{"compound": "low-density non-crystalline InGaZnO4 (mass density 5.53 g/cm³)", "system": "Ga atom (bonded to 4 O; 3.21 Å from the defect) at an O vacancy (charge 0; the missing O was bonded to 2 In and 1 Ga; nearest metals In at 1.5 Å, In at 2.0 Å, Ga at 2.9 Å, Ga at 3.2 Å and In at 3.2 Å)", "method": "r²SCAN", "remark": "such values missed their lab check; a learned potential made the glass", "quadrupole interaction constant C_Q of the ⁷¹Ga nucleus [MHz]": -12.0, "asymmetry parameter of the nuclear quadrupole interaction": 0.41}
{"compound": "indium gallium oxide (amorphous, 1 In per 2 Ga)", "system": "Ga atom (bonded to 5 O; 3.94 Å from the defect) at an O vacancy holding one H (charge -1; as H on metal; the missing O was bonded to 1 In and 3 Ga; nearest metals In at 2.0 Å, Ga at 2.1 Å, Ga at 2.2 Å, Ga at 2.4 Å and Ga at 3.2 Å)", "method": "r²SCAN", "remark": "such values missed their lab check; a learned potential made the glass; metals trap two of the electrons, and in HSE06 such forms are almost never as stable as charge +1", "quadrupole interaction constant C_Q of the ⁷¹Ga nucleus [MHz]": 18.6, "asymmetry parameter of the nuclear quadrupole interaction": 0.75}
{"compound": "amorphous In-Ga-Zn oxide (In:Ga:Zn = 2:2:1)", "system": "Ga atom (bonded to 4 O at 1.84 to 1.85 Å), defect-free, quenched sample 4", "method": "r²SCAN", "remark": "such values missed their lab check; a learned potential made the glass", "quadrupole interaction constant C_Q of the ⁷¹Ga nucleus [MHz]": -12.7, "asymmetry parameter of the nuclear quadrupole interaction": 0.70}
{"compound": "amorphous Ga2O3", "system": "Ga atom (bonded to 5 O; 3.73 Å from the defect) at interstitial H (charge +1; as a hydroxyl; nearest metals Ga at 2.4 Å, Ga at 2.5 Å, Ga at 2.6 Å, Ga at 2.6 Å and Ga at 2.7 Å)", "method": "LAK on r2SCAN geometries", "remark": "such values missed their lab check; a learned potential made the glass", "quadrupole interaction constant C_Q of the ⁷¹Ga nucleus [MHz]": 14.9}
{"compound": "indium gallium oxide (amorphous, 1 In per 1 Ga)", "system": "Ga atom (bonded to 4 O; 3.04 Å from the defect) at an O vacancy holding two H (charge 0; as two H on metals; the missing O was bonded to 2 In and 1 Ga; nearest metals Ga at 1.9 Å, In at 2.1 Å, In at 2.2 Å, Ga at 3.6 Å and In at 3.7 Å)", "method": "r²SCAN", "remark": "such values missed their lab check; a learned potential made the glass; the sign means little, as η is near 1", "quadrupole interaction constant C_Q of the ⁷¹Ga nucleus [MHz]": 17.8, "asymmetry parameter of the nuclear quadrupole interaction": 0.99}
{"compound": "gallium zinc oxide (amorphous, 2 Ga per 1 Zn)", "system": "Ga atom (neighbours O at 1.81, 1.84 and 1.92 Å; H at 1.57 Å; nearest metal Zn at 2.94 Å; 1.57 Å from the defect) at an O vacancy holding one H (charge -1; as H on metal; the missing O was bonded to 2 Ga and 1 Zn; nearest metals Ga at 1.4 Å, Zn at 1.5 Å, Ga at 2.1 Å, Zn at 3.1 Å and Ga at 3.3 Å)", "method": "HSE06 on r2SCAN geometries", "remark": "such values missed their lab check; a learned potential made the glass; metals trap two of the electrons, and in HSE06 such forms are almost never as stable as charge +1", "quadrupole interaction constant C_Q of the ⁷¹Ga nucleus [MHz]": -23.5, "asymmetry parameter of the nuclear quadrupole interaction": 0.68}
{"compound": "amorphous In-Ga-Zn-O (In:Ga:Zn = 2:1:1)", "system": "Ga atom (bonded to 4 O; to 5 O without the defect; 2.25 Å from the defect) at an O vacancy (charge 0; the missing O was bonded to 2 Ga and 1 Zn; nearest metals Zn at 1.5 Å, Ga at 1.6 Å, Ga at 2.3 Å, Ga at 2.5 Å and Ga at 3.4 Å)", "method": "HSE06 on r2SCAN geometries", "remark": "such values missed their lab check; a learned potential made the glass", "quadrupole interaction constant C_Q of the ⁷¹Ga nucleus [MHz]": 24.3}
{"compound": "amorphous In-Ga-Zn-O (In:Ga:Zn = 1:3:2)", "system": "Ga atom (bonded to 4 O; 3.43 Å from the defect) at an O vacancy holding one H (charge +1; as H on metal; the missing O was bonded to 1 In, 1 Ga and 2 Zn; nearest metals Ga at 1.7 Å, Zn at 2.1 Å, Zn at 2.3 Å, In at 2.8 Å and Ga at 3.5 Å)", "method": "r²SCAN", "remark": "such values missed their lab check; a learned potential made the glass", "quadrupole interaction constant C_Q of the ⁷¹Ga nucleus [MHz]": 18.2, "asymmetry parameter of the nuclear quadrupole interaction": 0.36}
{"compound": "gallium zinc oxide (amorphous, 1 Ga per 2 Zn)", "system": "Ga atom (bonded to 4 O; 2.43 Å from the defect) at interstitial H (charge +1; as a hydroxyl; nearest metals Zn at 2.3 Å, Ga at 2.4 Å, Ga at 2.8 Å, Zn at 3.0 Å and Zn at 3.1 Å)", "method": "LAK on r2SCAN geometries", "remark": "such values missed their lab check; a learned potential made the glass; includes a lasting rearrangement of the glass", "quadrupole interaction constant C_Q of the ⁷¹Ga nucleus [MHz]": 25.5}
{"compound": "amorphous In-Ga-Zn oxide (In:Ga:Zn = 10:1:1)", "system": "Ga atom (bonded to 5 O at 1.86 to 2.12 Å), defect-free, quenched sample 1", "method": "r²SCAN", "remark": "such values missed their lab check; a learned potential made the glass", "quadrupole interaction constant C_Q of the ⁷¹Ga nucleus [MHz]": -22.0, "asymmetry parameter of the nuclear quadrupole interaction": 0.65}
{"compound": "gallium zinc oxide (amorphous, 1 Ga per 1 Zn)", "system": "Ga atom (bonded to 4 O; 3.38 Å from the defect) at an O vacancy (charge +2; the missing O was bonded to 2 Ga and 1 Zn; nearest metals Ga at 1.9 Å, Ga at 2.0 Å, Zn at 2.2 Å, Zn at 3.1 Å and Ga at 3.2 Å)", "method": "HSE06 on r2SCAN geometries", "remark": "such values missed their lab check; a learned potential made the glass; the sign means little, as η is near 1", "quadrupole interaction constant C_Q of the ⁷¹Ga nucleus [MHz]": -15.2}
{"compound": "amorphous In-Ga-Zn oxide (In:Ga:Zn = 1:2:1)", "system": "Ga atom (bonded to 4 O at 1.81 to 1.89 Å) (the highest in coupling of 3 such), defect-free, quenched sample 4", "method": "HSE06 on r2SCAN geometries", "remark": "such values missed their lab check; a learned potential made the glass", "quadrupole interaction constant C_Q of the ⁷¹Ga nucleus [MHz]": 19.5}
{"compound": "amorphous In-Ga-Zn-O (In:Ga:Zn = 2:3:1)", "system": "Ga atom (bonded to 4 O; 3.87 Å from the defect) at interstitial H (charge -1; as H on metal; nearest metals In at 1.8 Å, Ga at 1.8 Å, Zn at 2.8 Å, Ga at 3.0 Å and In at 3.1 Å)", "method": "LAK on r2SCAN geometries", "remark": "such values missed their lab check; a learned potential made the glass; usually not the lowest form at this charge", "quadrupole interaction constant C_Q of the ⁷¹Ga nucleus [MHz]": 6.2}
{"compound": "amorphous In-Ga-Zn-O (In:Ga:Zn = 1:1:4)", "system": "Ga atom (neighbours O at 1.83, 1.86 and 1.92 Å; H at 1.56 Å; nearest metal Zn at 2.85 Å; 1.56 Å from the defect) at interstitial H (charge -1; as H on metal; nearest metals Ga at 1.6 Å, Zn at 2.6 Å, Zn at 2.9 Å, Zn at 3.0 Å and Zn at 3.0 Å)", "method": "HSE06 on r2SCAN geometries", "remark": "such values missed their lab check; a learned potential made the glass; usually not the lowest form at this charge", "quadrupole interaction constant C_Q of the ⁷¹Ga nucleus [MHz]": 22.5, "asymmetry parameter of the nuclear quadrupole interaction": 0.64}
{"compound": "indium gallium oxide (amorphous, 3 In per 1 Ga)", "system": "Ga atom (bonded to 4 O; 3.18 Å from the defect) at interstitial H (charge -1; as H on metal; nearest metals In at 1.8 Å, In at 1.9 Å, Ga at 2.8 Å, Ga at 3.2 Å and In at 3.5 Å)", "method": "HSE06 on r2SCAN geometries", "remark": "such values missed their lab check; a learned potential made the glass; usually not the lowest form at this charge", "quadrupole interaction constant C_Q of the ⁷¹Ga nucleus [MHz]": -20.9}
{"compound": "amorphous In-Ga-Zn oxide (In:Ga:Zn = 4:2:3)", "system": "Ga atom (bonded to 4 O at 1.81 to 1.90 Å), defect-free, quenched sample 1", "method": "r²SCAN", "remark": "such values missed their lab check; a learned potential made the glass; the sign means little, as η is near 1", "quadrupole interaction constant C_Q of the ⁷¹Ga nucleus [MHz]": -8.4, "asymmetry parameter of the nuclear quadrupole interaction": 0.90}